Computed values

PBE+D3(BJ) predicts that TaW2MoS8 (space group P-6m2) has a formation energy of -1.01 eV/atom. AM05 predicts that ZrCo6Ge4Si2 (space group P-6m2) has a formation energy of -0.54 eV/atom. vdW-DF-cx gives GaIn3P3As (space group Amm2) (remark: doubtful: it includes the strain energy of another functional's geometry) a formation energy of -0.21 eV/atom. PET-MAD-S 1.6 (machine-learned potential) predicts that Sn2Ge3Se4Te (space group I4mm) has a formation energy of -0.21 eV/atom. r²SCAN predicts that In6Ag3Cu2Co (space group P2/m) (remark: doubtful: it includes the strain energy of another functional's geometry) has a formation energy of 0.04 eV/atom. revPBE+D3(BJ) gives TeSe (space group F-43m) a formation energy of 0.60 eV/atom. PET-OMat-S (machine-learned potential) predicts that Au3Ag2Pt (space group P4mm) has a formation energy of -0.01 eV/atom. GGA-PBEsol gives ZrSi6C7 (space group R3m) (remark: doubtful: it includes the strain energy of another functional's geometry) a formation energy of -0.15 eV/atom.